Simulation summary

## LaGd2Al3F18 (space group Immm)
GGA-PBEsol results
mean distance from Gd to its 6 nearest neighbours: 2.215 Å